Computed values

At the DD-PBE0 on HSE06 geometries level, Lu on Hf's site next to Sc on Hf's site in monoclinic HfO2 (P21/c) (charge -1, spin 1/2, about C1 symmetry, nucleus: O with 1 Sc at 2.10 Å, 1 Hf at 2.20 Å and 1 Lu at 2.24 Å, with the most spin) (remark: this charge is never the stable one) shows a ¹⁷O isotropic hyperfine coupling constant of -40.3 MHz, an axial component of the ¹⁷O hyperfine tensor, (A∥ − A_iso)/2 of -122 MHz, a ¹⁷O CQ of -14.9 MHz and an integrated spin magnetization in the atom's Voronoi volume of 0.829 electrons.

At the HSE06 level, the O–Si complex (O(i)–Si(Al)) in sapphire (aluminum oxide) (charge 0, spin 1/2, about C1 symmetry, nucleus: O with 3 Al at 1.85 to 2.16 Å and 2 O at 1.89 to 2.08 Å, part of the defect and with the most spin) (remark: this charge is never the stable one) shows a ¹⁷O isotropic hyperfine coupling constant of -74.1 MHz, an axial component of the ¹⁷O hyperfine tensor, (A∥ − A_iso)/2 of -85.8 MHz, a ¹⁷O CQ of -7.21 MHz, a η of 0.47, an integrated spin magnetization in the atom's Voronoi volume of 0.486 electrons and a s-projected spin magnetization within the atom's PAW sphere of 0.012 electrons.

According to DD-PBE0 on HSE06 geometries, the O–Si complex (O(i)–Si(Zr)) in monoclinic zirconium dioxide (charge +1, spin 1/2, about C1 symmetry, nucleus: O with 1 Si at 1.78 Å and 2 Zr at 2.10 to 2.22 Å, 2.3 Å from the atom with the most spin) has a ¹⁷O isotropic hyperfine coupling constant of -13.7 MHz, an axial component of the ¹⁷O hyperfine tensor, (A∥ − A_iso)/2 of -13.8 MHz, a ¹⁷O CQ of -3.05 MHz and an integrated spin magnetization in the atom's Voronoi volume of 0.079 electrons.

According to r2SCAN on HSE06 geometries, F on O's site next to Ti on Hf's site in HfZrO4 (Pc) (polar orthorhombic phase, Hf and Zr in alternate (001) planes, charge 0, spin 1/2, on the O site with 2 Hf and 1 Zr at a mean 2.11 Å, about C1 symmetry, nucleus: O with 1 Ti at 2.10 Å, 2 Zr at 2.12 to 2.25 Å and 1 Hf at 2.21 Å, 2.1 Å from the atom with the most spin) (remark: in a test radical the isotropic part was over 25% off the all-electron value) has a ¹⁷O isotropic hyperfine coupling constant of 0.35 MHz and an axial component of the ¹⁷O hyperfine tensor, (A∥ − A_iso)/2 of -2.21 MHz.

According to HSE06, Hf on Ge's site next to P on Ge's site in alpha-quartz GeO2 (P3121) (charge 0, spin 1/2, about C1 symmetry, nucleus: O with 1 P at 1.53 Å and 1 Hf at 2.23 Å, 2.63 Å from the atom with the most spin) (remark: this charge is never the stable one) has a ¹⁷O isotropic hyperfine coupling constant of -120 MHz, an axial component of the ¹⁷O hyperfine tensor, (A∥ − A_iso)/2 of -10.3 MHz, a ¹⁷O CQ of -4.50 MHz, a η of 0.65, an integrated spin magnetization in the atom's Voronoi volume of 0.098 electrons and a s-projected spin magnetization within the atom's PAW sphere of 0.013 electrons.

At the HSE06 level, a Pd-on-Zn substitution in zinc oxide (charge +2, spin 1, about C3v symmetry, nucleus: O with 1 Pd at 2.01 Å and 3 Zn at 2.05 Å, 2.01 Å from the atom with the most spin) shows a ¹⁷O isotropic hyperfine coupling constant of -2.33 MHz, an axial component of the ¹⁷O hyperfine tensor, (A∥ − A_iso)/2 of 2.45 MHz, a ¹⁷O CQ of -5.83 MHz, a η of 0.00, an integrated spin magnetization in the atom's Voronoi volume of 0.001 electrons and a p-projected spin magnetization within the atom's PAW sphere of 0.001 electrons.

According to HSE06, Pt on Mg's site in MgO (Fm-3m) (charge -1, spin 1/2, about D4h symmetry, nucleus: O with 5 Mg at 1.89 to 2.08 Å, 2.45 Å from the atom with the most spin, mean of 2 alike) has a ¹⁷O isotropic hyperfine coupling constant of 16.3 MHz, an axial component of the ¹⁷O hyperfine tensor, (A∥ − A_iso)/2 of 1.33 MHz, a ¹⁷O CQ of 0.95 MHz, a η of 0.00, an integrated spin magnetization in the atom's Voronoi volume of -0.016 electrons and a s-projected spin magnetization within the atom's PAW sphere of -0.002 electrons.

According to HSE06, interstitial K in quartz (silica) (P3_221) (charge 0, spin 1/2, about C1 symmetry, nucleus: O with 2 Si at 1.60 to 1.75 Å and 1 K at 2.76 Å, 1.75 Å from the atom with the most spin) (remark: this charge is never the stable one) has a ¹⁷O isotropic hyperfine coupling constant of -116 MHz, an axial component of the ¹⁷O hyperfine tensor, (A∥ − A_iso)/2 of -19.0 MHz, a ¹⁷O CQ of -4.01 MHz, a η of 0.79, an integrated spin magnetization in the atom's Voronoi volume of 0.132 electrons and a s-projected spin magnetization within the atom's PAW sphere of 0.013 electrons.

According to r2SCAN on HSE06 geometries, Al on Ga's site next to Li on Ga's site in beta-Ga2O3 (C2/m) (charge +1, spin 3/2, on the Ga site with 4 O at a mean 1.84 Å and the Ga site with 6 O at a mean 2.00 Å, about C1 symmetry, nucleus: O with 2 Ga at 1.90 to 2.01 Å and 1 Li at 1.92 Å, 2.97 Å from the atom with the most spin) (remark: the ground state is unsure; in a test radical the isotropic part was over 25% off the all-electron value) has a ¹⁷O isotropic hyperfine coupling constant of -34.4 MHz and an axial component of the ¹⁷O hyperfine tensor, (A∥ − A_iso)/2 of -38.4 MHz.

At the DD-PBE0 on HSE06 geometries level, Si on Hf's site next to Ti on Hf's site in HfSiO4 (I41/amd) (charge +1, spin 1/2, about C1 symmetry, nucleus: O with 2 Si at 1.65 to 1.72 Å, 2.68 Å from the atom with the most spin) shows a ¹⁷O isotropic hyperfine coupling constant of -6.55 MHz, an axial component of the ¹⁷O hyperfine tensor, (A∥ − A_iso)/2 of -7.33 MHz, a ¹⁷O CQ of -7.07 MHz and an integrated spin magnetization in the atom's Voronoi volume of 0.038 electrons.